Within DFT (PBEsol), La4CuAl (P4/mmm, #123) is found to have a VRH shear modulus G of 17.98 GPa, a VRH-averaged elastic modulus E of 45.78 GPa, a c11 of 63.15 GPa, a c12 of 35.70 GPa, a c13 of 23.44 GPa and a c33 of 34.10 GPa.
NbCoSi (F-43m) was studied in PET-OMAD-S (machine-learned potential), where its VRH shear modulus G equals 107.7 GPa, its VRH-averaged elastic modulus E equals 274.6 GPa, its c11 equals 359.1 GPa, its c12 equals 124.7 GPa, its c44 equals 101.8 GPa and its Poisson's ratio νH in the Hill approximation equals 0.274.
Hf3VC2N2 (P4mm, #99) was studied in MACE-MPA-0 (machine-learned potential), where its VRH shear modulus G equals 148.7 GPa, its VRH-averaged elastic modulus E equals 374.0 GPa, its c11 equals 466.4 GPa, its c12 equals 157.9 GPa, its c13 equals 145.6 GPa and its c33 equals 484.5 GPa.
Within PET-OMat-S (machine-learned potential), CrPt2 (Immm, #71) (remark: not the ground state) is found to have a VRH shear modulus G of 87.89 GPa, a VRH-averaged elastic modulus E of 224.1 GPa, a Poisson's ratio νH in the Hill approximation of 0.275, a longitudinal sound speed in the polycrystalline material of 4.093 km/s, a polycrystalline transverse sound velocity of 2.280 km/s and a Debye temperature from elastic wave velocities of 310.2 K.
SnPb2SiO8 (P2/m) was studied in DFT (PBEsol), where its VRH shear modulus G equals 68.91 GPa, its VRH-averaged elastic modulus E equals 182.4 GPa, its Poisson's ratio νH in the Hill approximation equals 0.324, its longitudinal sound speed in the polycrystalline material equals 5.765 km/s, its polycrystalline transverse sound velocity equals 2.943 km/s and its Debye temperature from elastic wave velocities equals 428.9 K.
Within PET-OMat-S+D3(BJ) (machine-learned potential), InSb3SeTe5 (Pm) is found to have a VRH shear modulus G of 15.32 GPa, a VRH-averaged elastic modulus E of 40.31 GPa and a Poisson's ratio νH in the Hill approximation of 0.316.
Within Stillinger-Weber (force field), ZnCd2HgS4 (P-42m, #111) is found to have a VRH shear modulus G of 32.87 GPa, a VRH-averaged elastic modulus E of 84.58 GPa, a max. Γ phonon freq. (computed cell) of 413.9 cm-1, an enthalpy of mixing ΔH_mix from the P-43m end members Cd3HgS4 and Zn3HgS4 of 12.47 meV per atom, a Poisson's ratio νH in the Hill approximation of 0.287 and a longitudinal sound speed in the polycrystalline material of 4.495 km/s.
Within PET-MAD-S 1.6 (machine-learned potential), MgK2ZnH2F4 (I4/mmm) is found to have a VRH shear modulus G of 32.09 GPa, a VRH-averaged elastic modulus E of 78.74 GPa, a max. Γ phonon freq. (computed cell) of 1737 cm-1, a Poisson's ratio νH in the Hill approximation of 0.227, a longitudinal sound speed in the polycrystalline material of 5.383 km/s and a polycrystalline transverse sound velocity of 3.200 km/s.